{"formula": "tiemannite (mercury selenide)", "xc": "r²SCAN with spin-orbit coupling", "E_inv (r2SCAN, negative for inverted bands) [eV]": -0.75}
{"formula": "Pb6ZrO8", "sg": "P21/c", "xc": "r²SCAN with spin-orbit coupling", "E_inv (r2SCAN, negative for inverted bands) [eV]": 2.18}
{"formula": "GaAsSe", "sg": "P-3m1", "xc": "r²SCAN with spin-orbit coupling", "E_inv (r2SCAN, negative for inverted bands) [eV]": 0.06}
{"formula": "LiSr2AlSi2", "sg": "Ibam", "xc": "r²SCAN with spin-orbit coupling", "E_inv (r2SCAN, negative for inverted bands) [eV]": 0.09}
{"formula": "YAuPb", "sg": "F-43m", "xc": "r²SCAN with spin-orbit coupling", "E_inv (r2SCAN, negative for inverted bands) [eV]": -0.43}
{"formula": "α-antimony(III) telluride", "xc": "r²SCAN with spin-orbit coupling", "E_inv (r2SCAN, negative for inverted bands) [eV]": -0.33}
{"formula": "Fe1 P6 Pd1", "sg": "C2/m", "xc": "r²SCAN with spin-orbit coupling", "E_inv (r2SCAN, negative for inverted bands) [eV]": -0.53}
{"formula": "PbPdO2 (lead palladium oxide)", "sg": "Imma", "xc": "r²SCAN with spin-orbit coupling", "E_inv (r2SCAN, negative for inverted bands) [eV]": 0.73}